Simulation summary

rhombohedral Se2 Sn1 Zn1 [R3m, no. 160] was studied in rVV10, where its formation energy per atom equals -0.43 eV per atom.
orthorhombic LuNbO4 (lutetium niobate) [Cmcm, no. 63] was studied in GGA-PBEsol, where its calculated minimum direct energy gap equals 4.188 eV.
Within rVV10, monoclinic F8 Mg1 Nb1 O2 V1 [Cm, no. 8] (uniaxial strain ε = +2.4% along [100]) is found to have a ΔE vs. the undeformed cell of 1.117 meV atom⁻¹ and an axial stress under uniaxial loading (tensile positive) of 0.989 GPa.
Within HSE06+D3(BJ), NS2O [P-1] (at 4 GPa) is found to have a frequency of the lowest Γ-point optical mode (negative values denote imaginary frequencies) of 46.37 cm⁻¹.